We ran DFT-r2SCAN on Ag2Au9Al4 (space group P-3m1) and found that its states at Fermi level with spin-orbit coupling is 0.26 per eV per atom.
We ran DFT-HSE06 on Sr2CaSnH2 (space group Cmcm) and found that its calculated least direct gap is 0.71 eV, its calculated band gap with spin-orbit coupling is 0.67 eV and its calculated least direct gap with spin-orbit coupling is 0.67 eV.